{"compound": "CaRu2Zn2B", "space_group": "P4/mmm", "method": "HISS", "density of electronic states g(E) within roughly 0.4 eV on either side of the Fermi level [states/eV per atom]": 0.413}
{"compound": "TaCrMo4C4 (tantalum chromium molybdenum carbide)", "space_group": "P2/m, monoclinic", "method": "r²SCAN+SOC", "density of electronic states g(E) within roughly 0.4 eV on either side of the Fermi level [states/eV per atom]": 0.556, "maximum site-projected spin moment [Bohr magnetons]": 2.322, "largest magnitude of the atomic orbital moment μ_L [Bohr magnetons]": 0.010, "enthalpy of mixing ΔH_mix from the R-3m end members TaMo2C2 and CrMo2C2 [meV per atom]": 15.50}
{"compound": "Au3Ag7Al intermetallic", "space_group": "P3, trigonal", "method": "r2SCAN", "density of electronic states g(E) within roughly 0.4 eV on either side of the Fermi level [states/eV per atom]": 0.269}
{"compound": "ZrTiN (zirconium titanium nitride)", "space_group": "Pmmn, orthorhombic", "system": "Hf replacing Zr (HfZr), 25% Hf", "method": "rVV10", "density of electronic states g(E) within roughly 0.4 eV on either side of the Fermi level [states/eV per atom]": 0.700}
{"compound": "TiPt4Se10", "space_group": "P-3m1", "system": "Bi substituting for Pt (site 1 of 2), 1 in 12", "method": "BEEF-vdW", "density of electronic states g(E) within roughly 0.4 eV on either side of the Fermi level [states/eV per atom]": 0.289}
{"compound": "VNiP (vanadium nickel phosphide)", "space_group": "P-62m, hexagonal", "system": "Cu replacing Ni (Cu_Ni), 1 in 9", "method": "rev-vdW-DF2", "remark": "doubtful: the average over energy may be far from the value at the Fermi level itself, and can even change the other way", "density of electronic states g(E) within roughly 0.4 eV on either side of the Fermi level [states/eV per atom]": 0.926}
{"compound": "AuAgIn intermetallic", "space_group": "I4mm, tetragonal", "method": "LDA", "density of electronic states g(E) within roughly 0.4 eV on either side of the Fermi level [states/eV per atom]": 0.286}
{"compound": "Cu2Te", "space_group": "Cmcm", "system": "neutral Cu vacancy (10-fold site), 36-atom cell", "method": "BEEF-vdW", "density of electronic states g(E) within roughly 0.4 eV on either side of the Fermi level [states/eV per atom]": 0.417}
{"compound": "Ti4Ta3VN4 (titanium tantalum vanadium nitride)", "space_group": "I4mm, tetragonal", "method": "r2SCAN", "density of electronic states g(E) within roughly 0.4 eV on either side of the Fermi level [states/eV per atom]": 0.539}
{"compound": "Y3AlN (yttrium aluminum nitride)", "space_group": "Pm-3m, cubic", "system": "Sn replacing Al (SnAl), 1 in 8", "method": "r2SCAN", "density of electronic states g(E) within roughly 0.4 eV on either side of the Fermi level [states/eV per atom]": 0.412}
{"compound": "Zr5Co2Ga", "space_group": "I4/mcm", "system": "Al substituting for Ga, 1 in 4", "method": "LDA", "density of electronic states g(E) within roughly 0.4 eV on either side of the Fermi level [states/eV per atom]": 1.212}
{"compound": "BaNbAs (barium niobium arsenide)", "space_group": "P4/nmm, tetragonal", "system": "neutral As antisite on the Nb site (AsNb), 24-atom cell", "method": "HSE06", "density of electronic states g(E) within roughly 0.4 eV on either side of the Fermi level [states/eV per atom]": 0.377}
{"compound": "Ti4C3Sb", "space_group": "P63/mmc, hexagonal", "method": "LAK", "density of electronic states g(E) within roughly 0.4 eV on either side of the Fermi level [states/eV per atom]": 0.385}
{"compound": "TaW3S7Te", "space_group": "P3m1", "method": "optB88-vdW", "density of electronic states g(E) within roughly 0.4 eV on either side of the Fermi level [states/eV per atom]": 0.214}
{"compound": "Y3AuZn2 intermetallic", "space_group": "P4/mmm, tetragonal", "system": "neutral vacant Au site (VAu), 24-atom cell", "method": "PBEsol", "density of electronic states g(E) within roughly 0.4 eV on either side of the Fermi level [states/eV per atom]": 0.865}
{"compound": "YCu2Ga2 intermetallic", "space_group": "I4/mmm, tetragonal", "method": "TM", "density of electronic states g(E) within roughly 0.4 eV on either side of the Fermi level [states/eV per atom]": 0.480}
{"compound": "ZrCuGe2", "space_group": "P4/nmm", "system": "Ag substituting for Cu, 1 in 8", "method": "SG4", "density of electronic states g(E) within roughly 0.4 eV on either side of the Fermi level [states/eV per atom]": 0.387}
{"compound": "Pt2PTe3", "space_group": "P-3m1, trigonal", "method": "HSE06", "density of electronic states g(E) within roughly 0.4 eV on either side of the Fermi level [states/eV per atom]": 0.247}
{"compound": "Sc2Rh6B (scandium rhodium boride)", "space_group": "Fm-3m, cubic", "method": "HSE06", "density of electronic states g(E) within roughly 0.4 eV on either side of the Fermi level [states/eV per atom]": 0.516}
{"compound": "TiWMo2Co12 intermetallic", "space_group": "P-6m2, hexagonal", "method": "HISS", "density of electronic states g(E) within roughly 0.4 eV on either side of the Fermi level [states/eV per atom]": 0.343}
{"compound": "Ag4Cu", "space_group": "I4/mmm", "system": "Au substituting for Ag (next to 8 Ag and 4 Cu), 1 in 20", "method": "r²SCAN+SOC", "density of electronic states g(E) within roughly 0.4 eV on either side of the Fermi level [states/eV per atom]": 0.252}
{"compound": "IrAgBi2O8 (iridium silver bismuth oxide)", "space_group": "P2/m, monoclinic", "system": "Se replacing Bi (SeBi), 1 in 4", "method": "r2SCAN", "density of electronic states g(E) within roughly 0.4 eV on either side of the Fermi level [states/eV per atom]": 0.479}
{"compound": "Chevrel-phase YMo6S8", "system": "neutral Y interstitial (Y_i), 30-atom cell", "method": "HSE03", "remark": "doubtful: the average over energy may be far from the value at the Fermi level itself, and can even change the other way", "density of electronic states g(E) within roughly 0.4 eV on either side of the Fermi level [states/eV per atom]": 0.153}
{"compound": "YAu8Al4 intermetallic", "space_group": "P-1, triclinic", "system": "neutral Y antisite on the Au site (YAu) (next to 4 Al, 5 Au and 1 Y), 26-atom cell", "method": "HSE03", "density of electronic states g(E) within roughly 0.4 eV on either side of the Fermi level [states/eV per atom]": 0.279}
{"compound": "Ir4In3Sn3 intermetallic", "space_group": "P2/m, monoclinic", "method": "r2SCAN", "density of electronic states g(E) within roughly 0.4 eV on either side of the Fermi level [states/eV per atom]": 0.343}
{"compound": "AgCu3 intermetallic", "space_group": "R-3m, rhombohedral", "method": "r²SCAN+SOC", "density of electronic states g(E) within roughly 0.4 eV on either side of the Fermi level [states/eV per atom]": 0.280}
{"compound": "Pd3Si", "space_group": "I-4", "system": "Ag substituting for Pd (14-fold site), 4.17% Ag", "method": "PBEsol", "density of electronic states g(E) within roughly 0.4 eV on either side of the Fermi level [states/eV per atom]": 0.420}
{"compound": "Ca2AgSi3 (calcium silver silicide)", "space_group": "Fmmm, orthorhombic", "method": "HISS", "density of electronic states g(E) within roughly 0.4 eV on either side of the Fermi level [states/eV per atom]": 0.126}
{"compound": "HfIrGe (hafnium iridium germanide)", "space_group": "P63mc, hexagonal", "system": "neutral vacant Ir site (VIr), 36-atom cell", "method": "PBEsol", "density of electronic states g(E) within roughly 0.4 eV on either side of the Fermi level [states/eV per atom]": 0.549}
{"compound": "Zr2Pd9Cu intermetallic", "space_group": "P4/mmm, tetragonal", "system": "Ti replacing Zr (TiZr), 1 in 4", "method": "r²SCAN+D3(BJ)-ATM", "density of electronic states g(E) within roughly 0.4 eV on either side of the Fermi level [states/eV per atom]": 0.607}
{"compound": "NbRh intermetallic", "space_group": "P4/mmm, tetragonal", "system": "Mn replacing Rh (MnRh), 1 in 16", "method": "PBEsol", "density of electronic states g(E) within roughly 0.4 eV on either side of the Fermi level [states/eV per atom]": 0.890, "spin polarisation of the electronic states near the Fermi level [%]": -3.87, "maximum site-projected spin moment [Bohr magnetons]": 2.504}
{"compound": "ZrIr3B4 (zirconium iridium boride)", "space_group": "P63/m, hexagonal", "method": "PBEsol", "density of electronic states g(E) within roughly 0.4 eV on either side of the Fermi level [states/eV per atom]": 0.276}